Calculated properties

Compound, Space group, Theory, "Calculated direct gap Eg,dir [eV]"
SnLiCsBr₄Cl₂, #5, HSE03, 3.193